{"compound": "amorphous InGaZnO4", "system": "H atom (of a hydroxyl; nearest O at 0.981 and 1.90 Å; its O has In at 2.14 Å (which has 6 O), Zn at 2.21 Å (6 O)) at interstitial H (charge +1; as a hydroxyl; nearest metals Zn at 2.5 Å, Zn at 2.5 Å, In at 2.6 Å, In at 2.8 Å and In at 3.1 Å)", "method": "r²SCAN", "remark": "such values missed their lab check, which had only other elements; a learned potential made the glass; includes a lasting rearrangement of the glass", "²H quadrupolar coupling constant (C_Q) [MHz]": 0.246, "asymmetry parameter of the nuclear quadrupole interaction": 0.09}